Calculated properties

crystal & case & theory & remark & result \\
\hline
Cl-covered Pt(110) at a coverage of 4.6 Cl atoms/nm², starting from the clean surface & reaction 1/2 Cl2(g) → Cl(surface), 0.87 nm² cell & rev-vdW-DF2//r2SCAN+rVV10 & r2SCAN+rVV10 missed its lab check; its electronic state is in doubt; r2SCAN+rVV10's magnetism here may be an artefact & average ΔE of reaction over the coverage range from zero to the present coverage -1.99 eV; average reaction energy from 2.3 per nm² to this coverage -1.98 eV \\
H-covered Ni(110) at a coverage of 5.9 H atoms/nm², starting from the clean surface & reaction 1/2 H2(g) → H(surface), 0.68 nm² cell & rev-vdW-DF2//r2SCAN+rVV10 & r2SCAN+rVV10 missed its lab check; its electronic state is in doubt & average ΔE of reaction over the coverage range from zero to the present coverage -0.44 eV; average reaction energy from 2.9 per nm² to this coverage -0.47 eV \\